Formula, Space group, System, Theory, Remark, Result
orthorhombic sodium thallide, #63, "r²SCAN geometry, cell setting with c < b < a", DFT-r2SCAN, -, "ρ₀λ product along a (constant mean free path approximation) 31.7 ×10⁻¹⁶ Ω m²; resistivity–mean free path product for transport along b, constant-λ approximation 12.8 ×10⁻¹⁶ Ω m²; resistivity–mean free path product for transport along c, constant-λ approximation 13.8 ×10⁻¹⁶ Ω m²; resistivity-mean free path product ρλ in the constant-λ approximation (from the orientationally averaged conductivity) 16.5 ×10⁻¹⁶ Ω m²"
orthorhombic GaAu, #62, "r2SCAN cell and atomic positions, with c > a > b", r²SCAN with spin–orbit coupling, -, "ρ₀λ product along a (constant mean free path approximation) 9.63 ×10⁻¹⁶ Ω m²; resistivity–mean free path product for transport along b, constant-λ approximation 15.4 ×10⁻¹⁶ Ω m²; resistivity–mean free path product for transport along c, constant-λ approximation 19.7 ×10⁻¹⁶ Ω m²; resistivity-mean free path product ρλ in the constant-λ approximation (from the orientationally averaged conductivity) 13.7 ×10⁻¹⁶ Ω m²"
AlB2-type Ga2Ba, #191, r2SCAN lattice parameters and atomic positions, LAK, -, "ρ₀λ product along a (constant mean free path approximation) 20.5 ×10⁻¹⁶ Ω m²; resistivity–mean free path product for transport along c, constant-λ approximation 64.7 ×10⁻¹⁶ Ω m²; resistivity-mean free path product ρλ in the constant-λ approximation (from the orientationally averaged conductivity) 26.5 ×10⁻¹⁶ Ω m²"
cubic Laves phase LuAl2, #227, -, DFT-PBEsol, not checked against measurements, ρ₀λ product (constant mean free path approximation) 13.9 ×10⁻¹⁶ Ω m²